An O atom (neighbours Ga at 1.80 Å (which has 4 O), Ga at 1.92 Å (4 O), In at 2.22 Å (6 O); 3.12 Å from the defect) at an O vacancy (charge 0; the missing O was bonded to 3 Ga; nearest metals Ga at 1.5 Å, Ga at 1.6 Å, Ga at 2.6 Å, In at 3.1 Å and Ga at 3.4 Å) in amorphous In-Ga-O with In:Ga = 1:2 (1 eV smearing, energy calibration from the experimental ZnO peak position) was studied in r²SCAN with a full core hole (remark: not checked against measurements; a learned potential made the glass), where its absolute height of the 1st of 4 peaks in the oxygen K-edge absorption spectrum equals 1.22 Mb, its O K-edge XANES peak height (absolute cross section, 2nd of 4 peaks) equals 0.70 Mb, its σ$_{abs}$ at the 3rd of 4 O K-edge peaks equals 0.85 Mb and its σ$_{peak}$ (O K-edge, peak 4 of 4) equals 0.46 Mb.
Within r²SCAN with half a core hole, an O atom (neighbours Ga at 1.83 Å (which has 4 O), Zn at 1.89 Å (4 O), Ga at 1.92 Å (5 O)) in InGaZnO$_{4}$ (amorphous, quench rate = 270 K/ps) (pristine, quenched model 8, 1 eV broadening, energies calibrated against the measured ZnO peak) (remark: not checked against measurements; a learned potential made the glass) is found to have an absolute height of the 1st of 4 peaks in the oxygen K-edge absorption spectrum of 1.07 Mb, an O K-edge XANES peak height (absolute cross section, 2nd of 4 peaks) of 0.94 Mb, a σ$_{abs}$ at the 3rd of 4 O K-edge peaks of 0.91 Mb and a σ$_{peak}$ (O K-edge, peak 4 of 4) of 0.56 Mb.
Within r²SCAN with a full core hole, an O atom (neighbours Ga at 1.79 Å (which has 4 O), Ga at 1.88 Å (4 O), Ga at 1.91 Å (5 O)) in amorphous Ga-Zn-O with Ga:Zn = 5:1 (pristine, quenched model 2, 1 eV broadening, energies calibrated against the measured ZnO peak) (remark: not checked against measurements; a learned potential made the glass) is found to have a maximum cross section σ$_{max}$ of the sole O K-edge absorption peak of 1.52 Mb.
An O atom (neighbours Ga at 1.84 Å (which has 4 O), Zn at 2.14 Å (6 O), In at 2.27 Å (5 O), In at 2.31 Å (6 O); 3.29 Å from the defect) at an O vacancy (charge +2; the missing O was bonded to 2 In, 1 Ga and 1 Zn; nearest metals Zn at 2.5 Å, In at 2.8 Å, Ga at 2.8 Å, In at 3.3 Å and In at 3.5 Å) in In-Ga-Zn oxide (amorphous, 3:2:1 metal atomic ratio) (1 eV smearing, energy calibration from the experimental ZnO peak position) was studied in r²SCAN with half a core hole (remark: not checked against measurements; a learned potential made the glass; includes a lasting rearrangement of the glass), where its absolute height of the 1st of 3 peaks in the oxygen K-edge absorption spectrum equals 1.39 Mb, its O K-edge XANES peak height (absolute cross section, 2nd of 3 peaks) equals 0.67 Mb and its σ$_{abs}$ at the 3rd of 3 O K-edge peaks equals 0.85 Mb.
Within LAK with a full core hole on r²SCAN geometries, an O atom (neighbours Ga at 1.81 Å (which has 5 O), Ga at 1.91 Å (5 O), Zn at 1.94 Å (5 O)) in In-Ga-Zn oxide (amorphous, 1:4:1 metal atomic ratio) (pristine, quenched model 4, 1 eV broadening, energies calibrated against the measured ZnO peak) (remark: not checked against measurements; a learned potential made the glass) is found to have an absolute height of the 1st of 3 peaks in the oxygen K-edge absorption spectrum of 0.93 Mb, an O K-edge XANES peak height (absolute cross section, 2nd of 3 peaks) of 0.96 Mb and a σ$_{abs}$ at the 3rd of 3 O K-edge peaks of 0.78 Mb.
An O atom (of a hydroxyl; neighbours Ga at 1.88 Å (which has 4 O), Zn at 1.99 Å (4 O); H at 0.989 Å; 0.99 Å from the defect) at interstitial H (charge +1; as a hydroxyl; nearest metals Ga at 2.4 Å, Zn at 2.4 Å, Zn at 2.4 Å, Zn at 2.7 Å and Zn at 2.9 Å) in amorphous Ga-Zn-O with Ga:Zn = 1:2 (1 eV smearing, energy calibration from the experimental ZnO peak position) was studied in LAK with a full core hole on r²SCAN geometries (remark: not checked against measurements; a learned potential made the glass; includes a lasting rearrangement of the glass), where its maximum cross section σ$_{max}$ of the sole O K-edge absorption peak equals 1.82 Mb.
An O atom (neighbours In at 2.18 Å (which has 6 O), In at 2.25 Å (6 O), In at 2.25 Å (7 O), In at 2.28 Å (6 O)) in amorphous In-Zn oxide (In:Zn = 5:1) (defect-free, quenched sample 6, 1 eV broadening, energy scale calibrated to ZnO's measured peak) was studied in r²SCAN with half a core hole (remark: not checked against measurements; a learned potential made the glass), where its absolute height of the 1st of 3 peaks in the oxygen K-edge absorption spectrum equals 1.48 Mb, its O K-edge XANES peak height (absolute cross section, 2nd of 3 peaks) equals 0.72 Mb and its σ$_{abs}$ at the 3rd of 3 O K-edge peaks equals 0.62 Mb.
An O atom (neighbours Zn at 2.01 Å (which has 4 O), In at 2.19 Å (6 O), In at 2.21 Å (6 O), In at 2.23 Å (6 O)) in In-Ga-Zn oxide (amorphous, 2:1:3 metal atomic ratio) (pristine, quenched model 1, 1 eV broadening, energies calibrated against the measured ZnO peak) was studied in LAK with a full core hole on r²SCAN geometries (remark: not checked against measurements; a learned potential made the glass), where its absolute height of the 1st of 3 peaks in the oxygen K-edge absorption spectrum equals 1.04 Mb, its O K-edge XANES peak height (absolute cross section, 2nd of 3 peaks) equals 0.91 Mb and its σ$_{abs}$ at the 3rd of 3 O K-edge peaks equals 0.74 Mb.